Crystal  Space group  Case  Theory  Remark  Result
tetragonal PbZrO<sub>3</sub> (lead zirconate)  P4mm  -1.5% (001) biaxial strain  PBE  -  energy relative to the unstrained structure 3.709 meV atom⁻¹; mean biaxial stress (tension positive) -2.422 GPa
Cd6S5Te  P3m1  -2.25% biaxial strain in the (0001) plane, other dimensions held  MACE-MPA-0 (machine-learned potential)  -  energy relative to the unstrained structure 9.514 meV atom⁻¹; mean biaxial stress (tension positive) -2.546 GPa
monoclinic PtPdNi<sub>2</sub>Si<sub>4</sub>  Pm  -0.8% (001) biaxial strain  PET-OMat-S (machine-learned potential)  -  energy relative to the unstrained structure 1.221 meV atom⁻¹; mean biaxial stress (tension positive) -1.828 GPa
orthorhombic PtAgCuAl  Pmmm  +1% (001) biaxial strain  EAM (force field)  doubtful: it relaxed to a cell whose proportions differ from the given one's by over 8%  energy relative to the unstrained structure 1.290 meV atom⁻¹; mean biaxial stress (tension positive) 1.372 GPa
alpha-tungsten trioxide  P4/nmm  +1.5% uniaxial deformation along [001]  PET-OMat-S (machine-learned potential)  doubtful  energy relative to the unstrained structure 2.263 meV atom⁻¹; applied uniaxial stress (σ > 0 for tension) 2.875 GPa
2H-SiC  P63mc  -1.2% uniaxial strain along [1-100]  EDIP (force field)  -  energy relative to the unstrained structure 1.842 meV atom⁻¹; applied uniaxial stress (σ > 0 for tension) -4.707 GPa
hexagonal SiO<sub>2</sub> (silica)  P6<sub>2</sub>22  +0.75% (10-10) biaxial strain  PBE  -  energy relative to the unstrained structure 1.020 meV atom⁻¹; mean biaxial stress (tension positive) 1.560 GPa
monoclinic SnMgSiGeN<sub>4</sub>  Cm  +2% (001) biaxial strain  PET-OMAD-S (machine-learned potential)  -  energy relative to the unstrained structure 7.584 meV atom⁻¹; mean biaxial stress (tension positive) 4.556 GPa
Ni3Al4  C2/m  -1.2% biaxial strain in the (100) plane  EAM (force field)  -  energy relative to the unstrained structure 2.460 meV atom⁻¹; mean biaxial stress (tension positive) -2.415 GPa
SiC7  P-43m  -1% biaxial strain in the (001) plane  PET-MAD-S 1.6 (machine-learned potential)  -  energy relative to the unstrained structure 3.818 meV atom⁻¹; mean biaxial stress (tension positive) -8.969 GPa
hexagonal CdS (cadmium sulfide)  P6<sub>3</sub>mc  +1.5% uniaxial deformation along [0001]  MACE-MPA-0 (machine-learned potential)  -  energy relative to the unstrained structure 1.173 meV atom⁻¹; applied uniaxial stress (σ > 0 for tension) 0.963 GPa
GaSb (gallium antimonide)  -  +3% uniaxial deformation along [110]  LDA  -  energy relative to the unstrained structure 5.775 meV atom⁻¹; applied uniaxial stress (σ > 0 for tension) 2.272 GPa
Fe7Co  C2/m  +3% uniaxial strain along [001]  EAM (force field)  -  energy relative to the unstrained structure 8.421 meV atom⁻¹; applied uniaxial stress (σ > 0 for tension) 7.317 GPa
Mg2ZnO3  Immm  +4.5% biaxial strain in the (001) plane  CHGNet 0.3.0+D3(BJ) (machine-learned potential)  -  energy relative to the unstrained structure 32.47 meV atom⁻¹; mean biaxial stress (tension positive) 11.69 GPa
rhombohedral Cu<sub>3</sub>NbSe<sub>3</sub>S  R3m  +1% (11-20) biaxial strain  PET-MAD-S 1.6 (machine-learned potential)  -  energy relative to the unstrained structure 0.905 meV atom⁻¹; mean biaxial stress (tension positive) 0.681 GPa
β-sodium disulfide  P6<sub>3</sub>/mmc  +1% [0001] uniaxial strain, lateral dimensions fixed  PBE+D4  -  energy relative to the unstrained structure 0.347 meV atom⁻¹; applied uniaxial stress (σ > 0 for tension) 0.516 GPa
hcp lithium  -  -2% uniaxial deformation along [11-20]  PET-MAD-S 1.6 (machine-learned potential)  -  energy relative to the unstrained structure 0.340 meV atom⁻¹; applied uniaxial stress (σ > 0 for tension) -0.353 GPa
1T-platinum diselenide  -  -1.2% (0001) biaxial strain  r2SCAN+rVV10  doubtful: it relaxed to a cell whose proportions differ from the given one's by over 8%  energy relative to the unstrained structure 2.927 meV atom⁻¹; mean biaxial stress (tension positive) -1.893 GPa
Cu3In2AlO6  C2/m  +4.5% biaxial strain in the (010) plane, other dimensions held  PBE  doubtful: it includes the strain energy of another functional's geometry  energy relative to the unstrained structure 12.91 meV atom⁻¹
rhombohedral Sc<sub>4</sub>InN<sub>5</sub>  R-3m  -1.6% (0001) biaxial strain  PBEsol  -  energy relative to the unstrained structure 9.021 meV atom⁻¹; mean biaxial stress (tension positive) -8.040 GPa
Zn6SeTe5  P3m1  -1% uniaxial strain along [1-100]  PET-OMAD-S+D3(BJ) (machine-learned potential)  -  energy relative to the unstrained structure 0.544 meV atom⁻¹; applied uniaxial stress (σ > 0 for tension) -0.664 GPa
AlSe (aluminum monoselenide)  -  two-dimensional structure, +0.75% uniaxial strain along the shortest lattice vector  CHGNet 0.3.0+D3(BJ) (machine-learned potential)  -  energy relative to the unstrained structure 0.195 meV atom⁻¹; in-plane uniaxial stress (+ tensile, − compressive) 0.219 N/m
monoclinic Al<sub>2</sub>GaP<sub>3</sub>  Cc  (001) biaxial strain, ε<sub>∥</sub> = +3%, ε<sub>⊥</sub> = 0  r2SCAN+D3(BJ)  -  energy relative to the unstrained structure 24.34 meV atom⁻¹; mean biaxial stress (tension positive) 6.094 GPa
rhombohedral AuInSeTe  R3m  +2.4% [0001] uniaxial strain, lateral dimensions fixed  MACE-MPA-0 (machine-learned potential)  -  energy relative to the unstrained structure 1.622 meV atom⁻¹; applied uniaxial stress (σ > 0 for tension) 0.631 GPa